Computed values

| Formula | Space group | System | Method | Result |
|---|---|---|---|---|
| (001) Ni₂SnAs surface | Pmmn | film thickness 6.5 Å | DFT (PBEsol) | workfunction 3.9 eV |
| HfCu₂ | I4/mmm | Nb substitutional on Hf, 1 out of 9 | DFT (PBEsol) | N(E) within ~0.4 eV of E_F 0.466 states/eV per atom |